DFT results

In₂Cu [I4₁/acd], neutral Cu-site vacancy (V_Cu), 24-atom cell, In-rich by PET-OMat-S (machine-learned potential) -> E_form 0.3 eV
In₆NPAs₄ [Pm], neutral In-site vacancy (V_In) (site 1 of 6), 24-atom cell, from the pure elements by LDA (remark: doubtful: it includes the strain energy of another functional's geometry) -> E_form 3.6 eV
In₂PSb [P1], neutral Sb-on-In antisite (Sb_In) (site 2 of 4), 32-atom cell, from the pure elements by PBEsol (remark: doubtful) -> E_form 1.3 eV
Ca2Ni4ZnP3 [P-4m2], neutral P-on-Ni antisite (site 1 of 3), 30-atom cell, from the pure elements by HSE06 (remark: doubtful: it includes the strain energy of another functional's geometry) -> E_form 1.6 eV